First-principles data

r²SCAN+rVV10 gives the Zr-Pd-Be compound ZrPd$_2$Be$_3$ (No. 191) a ρ of 7.00 g/cm³, a decomposition energy (negative if stable) of 59 meV/atom, an energy of cohesion of 4.90 eV/atom and an electronic density of states at the Fermi level N(E$_F$) of 0.64 per eV per atom.
r²SCAN gives CdIn2GeN4 (Cmc21) a G of 62 GPa and a tensile modulus of 162 GPa.
r²SCAN predicts that HgSiN2 (I-42d) has a ρ of 8.77 g/cm³, a decomposition energy (negative if stable) of 410 meV/atom and an energy of cohesion of 4.01 eV/atom.
r²SCAN with independent particles and HSE06's gap, at 589 nm predicts that cesium auride (No. 225) has a double refraction at 589 nm (if that is longer than the direct-gap wavelength) of 0.000 and a refractive index n at 589 nm (below the direct band gap) of 2.31.